DFT results

When the gas-phase dissociative electron attachment e⁻ + ZrCl3(StBu) → ZrCl2(StBu)⁻ (rearranged) + Cl is calculated with r²SCAN-D4//ωB97X-D3(BJ) (remark: not checked against measurements; a ground state's spin is unsure), the Eth (thermochemical, 0 K) is 3.61 eV.
When the gas-phase dissociative ionization e⁻ + TiF4(NCMe) → TiF4⁺ + MeCN + 2 e⁻ (NCMe: acetonitrile) is calculated with r²SCAN-D4//ωB97X-D3(BJ) (remark: not checked against measurements), the Eth (thermochemical, 0 K) is 14.85 eV.
We ran CCSD(T)//ωB97X-D3(BJ) on the gas-phase dissociative ionization e⁻ + IrMeCl → IrCl + CH3⁺ + 2 e⁻ (remark: not checked against measurements; a ground state's spin is unsure) and found that its Eth (thermochemical, 0 K) is 12.49 eV.
When the gas-phase dissociative ionization e⁻ + Pd(allyl)H → PdH⁺ + allyl + 2 e⁻ is calculated with r²SCAN-D4//ωB97X-D3(BJ) (remark: not checked against measurements), the Eth (thermochemical, 0 K) is 11.06 eV.
When dissociative electron attachment to gas-phase ZrCl3Br yielding ZrCl3⁻ + Br is calculated with r²SCAN-D4//ωB97X-D3(BJ) (remark: not checked against measurements; a ground state's spin is unsure), the Eth (thermochemical, 0 K) is 3.01 eV.
When dissociative electron attachment to gas-phase MoH5 yielding MoH4⁻ + H is calculated with PBE0-D3(BJ)//ωB97X-D3(BJ) (remark: not checked against measurements), the Eth (thermochemical, 0 K) is 0.81 eV.
We ran B2GP-PLYP-D3(BJ)//ωB97X-D3(BJ) on the gas-phase ion-pair dissociation e⁻ + CClBr3 → CClBr2⁺ + Br⁻ + e⁻ (remark: not checked against measurements) and found that its Eth (thermochemical, 0 K) is 6.81 eV.
We ran B2GP-PLYP-D3(BJ)//ωB97X-D3(BJ) on dissociative electron capture by gaseous CoOBr2 to give CoBr2 + O⁻ (remark: not checked against measurements) and found that its Eth (thermochemical, 0 K) is -0.23 eV.
When the gas-phase dissociative ionization e⁻ + BF3(py) → BF3⁺ + pyridine + 2 e⁻ (py: pyridine) is calculated with PBE0-D3(BJ)//ωB97X-D3(BJ) (remark: not checked against measurements), the Eth (thermochemical, 0 K) is 16.09 eV.
We ran CCSD(T)//ωB97X-D3(BJ) on the gas-phase dissociative ionization e⁻ + dmae → (CH3)2NCH2CH2 + O⁺ + 2 e⁻ (parent molecule: 2-dimethylaminoethoxyl radical) (remark: not checked against measurements) and found that its Eth (thermochemical, 0 K) is 17.41 eV.
When the gas-phase dissociative electron attachment e⁻ + SiHMeCl2 → SiHCl2⁻ + CH3 is calculated with ωB97M-V//ωB97X-D3(BJ) (remark: not checked against measurements), the Eth (thermochemical, 0 K) is 1.59 eV.
When the gas-phase dissociative electron attachment e⁻ + SiH3(hfac) → SiH3⁻ + hfac (hfac: hexafluoroacetylacetonato) is calculated with r²SCAN-D4//ωB97X-D3(BJ) (remark: not checked against measurements), the Eth (thermochemical, 0 K) is 2.59 eV.